Simulation summary

DFT (r2SCAN) predicts that TaNb4C2N3 (space group Pm, monoclinic) (remark: doubtful: it includes the strain energy of another functional's geometry) has a mixing enthalpy with respect to Amm2 Nb4TaN5 and Amm2 Nb4TaC5 of -28.49 meV per atom.